Computed values

Fm-3m Pt(111) on a R-3m NaTlO2(10-14) substrate by r²SCAN+rVV10 → minimum atom–atom distance between film and substrate 2.09 Å, dipole-induced potential shift at the interface 1.90 eV